First-principles data

r2SCAN with HSE06 band edges run on SbO2F (Cc, #9), V_Sb (remark: further charges may be stable) finished: charge-state transition level (-/0) referenced to the VBM = 2.54 eV, charge-state transition level (-/0) under the CBM = 0.69 eV, charge-state transition level (3-/-) referenced to the VBM = 3.12 eV, charge-state transition level (3-/-) under the CBM = 0.11 eV
r2SCAN meta-GGA run on BaNi9P5 (P63/mmc), (10-11) surface, ending in 2 Ni over 2 P finished: vacuum work function = 4.17 eV
r2SCAN with HSE06 band edges run on CsK2Ho(PO4)2 (P-3m1, #164), O_i, under the most favorable growth conditions for the defect finished: formation energy in the +1 charge state with the Fermi level at the valence band maximum = 1.39 eV, formation energy in the 0 charge state with the Fermi level at the valence band maximum = 2.75 eV, formation energy in the -1 charge state with the Fermi level at the valence band maximum = 6.41 eV, formation energy in the -2 charge state with the Fermi level at the valence band maximum = 10.28 eV
r2SCAN meta-GGA run on olivine-type Li2ZnBr4, V_Br^{×}, Br-rich chemical potential, lattice site 4c, frac. coords. [0.41, 0.25, 0.72] finished: formation energy = 3.36 eV